Computed values

Task: estimate the PW6B95-D3(BJ)//ωB97X-D3(BJ) (ωB97X-V for some structures) result for an intermediate of the gas-phase ligand exchange MoO2(acac)2 + SiH3N(CH3)2 → MoO2(N(CH3)2)(acac) + SiH3OC(CH3)(CHC(CH3)(O)) (singlet, with both the old and the new bonds; acac: acetylacetonate) (remark: not checked against measurements).
Answer: ΔH_298 with respect to the isolated reactants -10.5 kJ/mol